With PBEsol, we obtain for the L11 CoPt(11-20) surface (9.3 Å film) a surface energy of 2.37 J/m2. Calculations on the Cd3SeTe2(100) surface in Imm2, orthorhombic (9.0 Å film) with HSE06@PBE yield a computed smallest direct gap of 2.160 eV. With PBEsol, we obtain for the ordered Ta0.5Nb0.5P(100) surface in Imm2, orthorhombic (10.0 Å film) a density of states within about 0.2 eV of the Fermi level of 0.508 states/eV per atom. Calculations on AsOYZn in P4/nmm, tetragonal with MACE-MPA-0 (machine-learned potential) yield a volume of 17.4 Å³/atom. With PBEsol, we obtain for the hcp Pd(0001) surface (4.6 Å film) a density of states within about 0.2 eV of the Fermi level of 2.394 states/eV per atom. Calculations on a neutral Si-site vacancy (site 2 of 2) in C3NbSi2 in P3m1, trigonal (24-atom cell) with r2SCAN yield a mean outward shift of the defect site's first shell of neighbours of 0.197 Å and a largest shift of a host atom of 0.225 Å. With PBEsol, we obtain for the ordered Mg0.5Hg0.5Se(11-20) surface in R3m, rhombohedral (10.7 Å film) an ionization energy of 5.71 eV. Calculations on O8PbSiZr2 in I-4m2, tetragonal with HSE06@PBE yield a computed band gap of 3.82 eV. Calculations on the InSb(110) surface (13.8 Å film) with PBEsol yield a surface energy of 0.44 J/m2. Calculations on B substituting for C in ZrNbCN in R3m (25% B) with PBEsol yield a density of states within about 0.4 eV of the Fermi level of 0.325 states/eV per atom. With r2SCAN+rVV10, we obtain for the (11-20) surface of ZrTi2 in P-6m2 (11.7 Å film) (remark: doubtful: it includes the strain energy of another functional's geometry) a surface energy of 2.25 J/m2. Calculations on ordered Sn0.5Ge0.25Si0.25 in P3m1, trigonal with r2SCAN yield a lattice constant a of 4.276 Å and a lattice constant c of 14.15 Å. Calculations on the (001) surface of Si2C3 in C2/m (4.2 Å film) with Tersoff (force field) yield a surface energy of 1.99 J/m2. Calculations on the AgAl(10-11) surface in R-3m, rhombohedral (10.2 Å film) with PET-OMat-S (machine-learned potential) yield a surface energy of 0.85 J/m2. Calculations on the GeMo(10-10) surface in P6/mmm, hexagonal (10.9 Å film) with LDA yield a density of states within about 0.2 eV of the Fermi level of 0.619 states/eV per atom. Calculations on the (100) surface of Mn2Sb in P4/nmm (7.7 Å film) with MACE-MPA-0 (machine-learned potential) (remark: not the ground state) yield a surface energy of 1.00 J/m2. With CHGNet 0.3.0+D3(BJ) (machine-learned potential), we obtain for NbO5Ta in P21/m, monoclinic a volume of 14.2 Å³/atom. Calculations on a nanosheet of O5S3W4 in Cm, monoclinic (2 layers) with HSEsol (remark: doubtful) yield an ionization energy of 5.20 eV. With PBEsol, we obtain for the (001) surface of rock-salt MgSe in Fm-3m (8.2 Å film) an ionization energy of 5.38 eV. With PBEsol, we obtain for Fe2Ni in P-3m1, trigonal a lattice constant a of 3.962 Å, a lattice constant c of 2.417 Å, a density of 8.610 g/cm³, a mean distance to the nearest neighbour of 2.407 Å and a shortest distance between two atoms of 2.401 Å. With PBEsol, we obtain for the CoSiW(100) surface in Pnma, orthorhombic (9.0 Å film) a computed band gap of 0.00 eV. Calculations on a neutral Li-on-Nb antisite in Li2TaNbO6 in R3 (40-atom cell, from the pure elements) with PET-OMat-S (machine-learned potential) yield a defect formation energy of 11.21 eV. With HSE06, we obtain for the rhombohedral LiNbO3(11-20) surface in R3c, rhombohedral (7.7 Å film) an electron affinity of 4.21 eV. Experiment gives LiNbO3 (R3c) an electron affinity of 1.5 eV. With RPBE, we obtain for the (100) surface of SrCdSbF in P4/nmm (6.6 Å film) a surface energy of 0.53 J/m2.